Simulation summary

* hydroxylated m-HfO2(-111) slab carrying 2.3 terminal OH and 2.3 bridging OH groups per square nanometre, reaction O-H* + SiMeCl3 → O-SiMeCl2* + HCl (first ligand exchange), cell area 1.31 nm²: r²SCAN+rVV10 equilibrium length of the product's newly created Si-O bond 1.58 Å
* β-Si3N4(10-10) (NH2: 4.5 nm⁻², NH: 4.5 nm⁻²), etch step (*N)3Si(OH) + H2O(g) + H2O(g) → (*N)2Si(OH)2 + *NH + H2O(g) (H2O breaking the Si-N back bond, with a second H2O as the proton's relay), cell area 1.32 nm²: r²SCAN+rVV10 equilibrium length of the product's new Si-O bond 1.67 Å, equilibrium length of the product's new N-H bond 1.02 Å
* amorphous SiO2 with 4.1 OH per nm², reaction O-SiH2Me* + H2O → O-SiHMe(OH)* + H2 (co-reactant's ligand exchange; following O-H* + SiH3Me → O-SiH2Me* + H2; the grafted Si is bonded to one O of the surface), 1.45 nm² cell: r²SCAN+rVV10 (remark: one patch of a glass that a learned potential made) equilibrium length of the product's newly created Si-O bond 1.65 Å, equilibrium length of the product's newly created H-O bond 0.98 Å
* H/Si(110) at a coverage of one H on every top-layer Si atom, etch step (*Si)(*SiH)Si(OH)2 + H2O(g) → (*SiH)Si(OH)3 + *SiH (H2O breaking the Si-Si back bond; once the site has reacted with 1 H2O), cell area 1.25 nm²: r²SCAN+rVV10 equilibrium length of the product's new Si-O bond 1.64 Å, equilibrium length of the product's new Si-H bond 1.49 Å
* La2O3 (0001) (hexagonal, hydroxylated, 10.0 OH/nm²), reaction O-H* + Si2Cl6 → O-Si(SiCl3)Cl2* + HCl (first ligand exchange; SiCl3 = trichlorosilyl), 1.20 nm² supercell: r²SCAN+rVV10 formed Si-O bond length in the final state (FS) 1.56 Å